Calculated properties

compound  system  functional  remark  result
O vacancy near the interface of SiO$_2$ on Si$_{0.5}$Ge$_{0.5}$(001) strained to Si  0.9 Å into the Si0.5Ge0.5 from interface 1, total charge 0, reaction: Si-Si + H2O → Si-OH + H-Si  RPBE  one path at one site in one model; the bonds that change differ from those named; the reactants have a lower arrangement; not checked against measurements  initial-state energy, E$_{IS}$, with the lone neutral site and H$_2$O in the gas phase as the energy zero 0.57 eV
regular Si-N bond near the Si$_3$N$_4$/Si(001) interface  1.8 Å into the amorphous Si3N4 from interface 1, total charge 0, reaction: among the atoms of Si-N + H2O, a step that breaks Si-N and O-H and forms Si-O and N-H  HSE  one path at one site in one model; not checked against measurements  initial-state energy, E$_{IS}$, with the lone neutral site and H$_2$O in the gas phase as the energy zero 0.46 eV; E$_{FS}$ relative to neutral site + H$_2$O(g) 0.21 eV
near-interface V_O, SiO$_2$ on the polar faces of GaN  3.0 Å into the amorphous SiO2 from interface 1, the Ga face, (0001), of GaN against SiO2, total charge 0, reaction: Si-Si + H2O → Si-OH + H-Si  r²SCAN  one path at one site in one model; may include a change elsewhere in the stack; not checked against measurements  initial-state energy, E$_{IS}$, with the lone neutral site and H$_2$O in the gas phase as the energy zero -0.76 eV; transition-state energy relative to the isolated neutral site and gas-phase H$_2$O 0.24 eV; E$_{FS}$ relative to neutral site + H$_2$O(g) -1.57 eV
regular arsenic-arsenic bond near the interface of Al$_2$O$_3$ with the arsenic-terminated (001) face of GaAs  1.5 Å into the GaAs from interface 2, the lower As-terminated (001) face of GaAs against Al2O3, total charge 0, reaction: As-As + H2O → As-OH + H-As  HSE  one path at one site in one model; the molecule starts bonded to another atom; may include a change elsewhere in the stack; not checked against measurements  initial-state energy, E$_{IS}$, with the lone neutral site and H$_2$O in the gas phase as the energy zero -1.07 eV
ordinary Si–O bond near the interface between the SiO$_2$ film and the polar surfaces of 4H-SiC (model no. 3)  0.2 Å into the amorphous SiO2 from interface 1, the Si face, (0001), of 4H-SiC against SiO2, total charge 0, reaction: Si-O + H2O → Si-OH + H-O  HISS  one path at one site in one model; an end point may not be fully relaxed; not checked against measurements  initial-state energy, E$_{IS}$, with the lone neutral site and H$_2$O in the gas phase as the energy zero -0.07 eV; E$_{FS}$ relative to neutral site + H$_2$O(g) -0.30 eV